Computed values

We ran one-shot HSE06 on r2SCAN+rVV10 orbitals and geometries on an isolated slab with 8 metal-atom layers built from bulk ferroelectric Pca21 Hf0.5Zr0.5O2 in the (101) orientation (polar c axis, layer-by-layer Hf/Zr ordering, coverage of 3 H2O on each face with 1 H⁺ relocated from the positive to the negative face, both per 37 Å²) (remark: not checked against measurements; sensitive to the arrangement of H; the k-mesh can miss a band edge) and found that its electron affinity (EA) based on the bulk conduction band edge, on the face with negative polarisation charge is 0.54 eV.

When an O atom (bonded to 1 In and 2 Ga; 2.56 Å from the defect) at interstitial H (charge -1; as H on metal; nearest metals Ga at 1.9 Å, In at 1.9 Å, Ga at 3.0 Å, Ga at 3.2 Å and Ga at 3.3 Å) in a-In–Ga–Zn–O with cation ratio In:Ga:Zn = 2:3:1 is calculated with LAK on r2SCAN geometries (remark: such values missed their lab check; a learned potential made the glass; usually not the lowest form at this charge), the ¹⁷O quadrupolar coupling constant C_Q is 4.72 MHz.

When SiHCl3/a-Al2O3 (7.2 F nm⁻²) (coverage 0.90 per nm², reacted: split into SiHCl2 (on O) and Cl (on Al), 1 Si-Cl bond opened) is calculated with rev-vdW-DF2//r2SCAN+rVV10 (remark: not checked against measurements; one small patch, and a learned potential made the glass; the surface is metastable, as it has a lower form; other products may be lower), the reactive adsorption energy E_ads vs. gas-phase adsorbate (more negative = stronger binding) is -1.09 eV.

We ran r2SCAN meta-GGA on a Si dangling bond (backed by three C) with added OH near the interface of Al2O3 on 4H-SiC(0001) (0.9 Å into the 4H-SiC from interface 1, the Si face, (0001), of 4H-SiC against Al2O3) (remark: one site in one model; the site was built around H, so may be tight; a lower structure may be missing; its depth differs with its charge; not checked against measurements) and found that its passivation reaction energy (negative if exothermic) exchanging atoms with O2 molecules and H2 molecules (Fermi level at mid-gap of 4H-SiC) is -5.45 eV and its ΔEr of passivation by H2O releasing 1/2 H2 (ΔEr < 0 exothermic), EF = midgap of 4H-SiC is -2.96 eV.

When Li-P codoped zincblende GaN with 12.5% and 12.5% of the cations replaced, respectively (relaxed lattice parameters and positions (zero stress), one Ga36Li6P6N48 SQS, no configurational averaging) is calculated with r2SCAN+rVV10, the Ga effective coordination number is 3.8, the d_mean(Ga), bond length is 1.927 Å, the P effective coordination number is 3.7, the d_mean(P), bond length is 1.670 Å, the Li effective coordination number is 3.8 and the d_mean(Li), bond length is 1.993 Å.

When Mn_i diffusion in hexagonal tantalum boride TaB2 in P6/mmm is calculated with PBEsol on r2SCAN geometries (remark: not checked against measurements), the migration barrier within the (001) plane is 2.48 eV, the 3D migration barrier is 3.07 eV, the formation energy of the highest transition state for Mn migration, referenced to bulk Mn is 7.74 eV, the energy of the true interstitial relative to the lowest-energy configuration, in which it occupies a host site is 2.40 eV and the interstitial migration energy Em along a path that never takes a substitutional site is 0.08 eV.

We ran HSE06 hybrid DFT on the Au_Mg defect in cubic magnesium cadmium telluride Mg3CdTe4 in P-43m (ordered alloy) and found that its zero-phonon transition energy for electron capture by the q = 0 defect is 1.93 eV, its lattice relaxation energy for electron capture by the 0 charge state is 0.24 eV, its average phonon energy for electron capture in charge state 0 is 20 meV, its lower bound to the Huang-Rhys S factor for electron capture at a centre in charge state 0 is 12.2, its classical barrier for nonradiative electron capture in the 0 charge state is 2.93 eV and its luminescence peak if a centre of charge 0 captures an electron radiatively is 1.69 eV.

When a Ga vacancy near the interface between SiO2 and GaN(1-100) (1.5 Å into the GaN from interface 2, site bonded to 4 N) is calculated with HSE06 hybrid DFT (remark: one site in one model; this method missed its lab check), the defect level (-1/-2) above EV of a-SiO2 is 3.02 eV and the separation between the amorphous SiO2 conduction-band edge and the -1/-2 trap level, EC − Et is 4.45 eV.

We ran HSE06 hybrid DFT on P occupying a lattice site of Si with additional H near the interface between a film of Si3N4 and its Si(001) substrate (9.3 Å from interface 1 on the Si side) (remark: one site in one model; the passivant doesn't stay bonded at the defect; not checked against measurements) and found that its H detachment energy to a free atom (electron chemical potential at the Si valence band top, positive if bound) is 1.04 eV.

When Cl on O's site in amorphous In-Ga-Zn oxide (In:Ga:Zn = 3:1:1) (at an O site originally bonded to Zn at 2.07 Å, In at 2.12 Å, In at 2.16 Å, In at 2.22 Å) is calculated with HSE06 (relaxed in HSE06) (remark: a learned potential made the glass; not checked against measurements; one site in one model), the Fermi level, counted upwards from the conduction band minimum, at which the ion takes two electrons and parts into a neutral O vacancy and a distant ion (charge +1) is 0.39 eV.

We ran DFT (PBEsol) on diffusion of the pair of substitutional S and a vacancy on Co sites along the Σ11 (113)[1-10] symmetric tilt grain boundary in fluorite CoSi2 (remark: not checked against measurements; not relaxed in its magnetic state) and found that its E_seg relative to the same defect in bulk CoSi2 (negative = bound) is -2.12 eV.

When the Ni_As defect in monoclinic As2Te3 (4i Wyckoff site, 6 Te neighbours, mean distance 2.88 Å) is calculated with r2SCAN+rVV10 (remark: this charge state isn't settled), the dNN(Ni–Te) at q = -1 is 2.63 Å and the Ni off-site displacement, q = -1 is 0.12 Å.

We ran r2SCAN+rVV10//rev-vdW-DF2 on Al(EtCp)(CH3)2 adsorbed on Al-terminated Ni2Al3(10-11) (remark: the same calculation in rev-vdW-DF2 missed its lab check; an adsorbate's ring lies on the surface, and has nearly left its metal) and found that its adsorption energy E_ads (negative = bound) is -2.11 eV and its E_f [reference phases: Al(s), CH4(g), H2(g)] is 7.09 eV.

We ran PBE0-D3(BJ)//ωB97X-D3(BJ) on the gas-phase protolysis Ni(dmap)2 + CH3OH → Ni(CH3O)(dmap) + Hdmap (Hdmap: 1-dimethylamino-2-propanol, dmap: 1-dimethylamino-2-propoxide) (remark: the same calculation in ωB97M-V missed its lab check on transition metals' reaction enthalpies) and found that its ΔH of reaction at 298 K is 75.2 kJ mol⁻¹.

When the [Zr(C4H2O4)(OH)2(H2O)2] species in an aqueous medium (distorted octahedral, singlet, ligand bound by 2 carboxyl O; ligand, in any protonation state: maleate) is calculated with ωB97M-V/SMD//B3LYP-D4 with no outer waters, the highest occupied molecular orbital (HOMO) energy is -10.109 eV, the LUMO level (possibly a diffuse orbital) is 0.301 eV, the solvation free energy (continuum model) is -187.7 kJ mol⁻¹ and the molecular dipole moment is 14.56 D.

When the aqueous oxidation of the Si-Sb bond of SiH2(OH)-SbH2 (a cluster model of antimony-doped silicon) by peracetic acid (stepwise oxidative pathway, 1 M etchant, 3 added explicit waters) is calculated with ωB97M-V/C-PCM//B3LYP-D4 (remark: this method missed its lab check; in ωB97M-V/SMD it lies below a neighboring minimum, so is no barrier from that side), the relative Gibbs energy of TS1 (Si-O bond forming and H transfer, 25 °C, separated reactants taken as zero) is 81.3 kJ mol⁻¹.